NbSSe, sheet, -3% biaxial strain in its plane
functional: GGA-PBEsol
remark: doubtful
work function: 5.54 eV

GaSbSeTe2, two-dimensional structure
functional: LDA
remark: doubtful
work function: 5.41 eV

SnSiTe, two-dimensional structure
functional: GGA-PBEsol
remark: doubtful
work function: 4.83 eV

NbTaS2Te2, two-dimensional structure
functional: PW91
remark: doubtful
work function: 4.92 eV

ReTiS2Se2, two-dimensional structure
functional: GGA-PBEsol
remark: doubtful
work function: 5.72 eV

TaS2, two-dimensional structure
functional: GGA-PBE
work function: 5.06 eV

Si3GeSSe7, sheet
functional: GGA-PBEsol
remark: doubtful
work function: 5.45 eV

ReSSe, two-dimensional structure
functional: GGA-PBEsol
work function: 4.44 eV

ZrCl, two-dimensional structure, in-plane εxx = εyy = -0.8%
functional: r²SCAN
work function: 3.78 eV

SnZrSe4, two-dimensional structure
functional: GGA-PBE
work function: 6.06 eV

Ta2PdS3Se3, two-dimensional structure, in-plane uniaxial ε = +2.4%, ⊥ shortest lattice translation
functional: GGA-PBE
remark: doubtful
work function: 5.33 eV

PtMoSe2Te2, two-dimensional structure, fixed ZrPtSe2Te2 cell
functional: HSE
remark: doubtful: this k-mesh is coarse for a metal
work function: 5.05 eV

TiSSe, two-dimensional structure
functional: GGA-PBEsol
remark: doubtful
work function: 5.50 eV

NbSe2, two-dimensional structure
functional: MS2
work function: 5.67 eV

FeCl2, two-dimensional structure
functional: r²SCAN
work function: 5.42 eV

Nb2Se2STe, sheet, on the lattice of Mo2Se2STe
functional: GGA-PBEsol
remark: doubtful
work function: 4.86 eV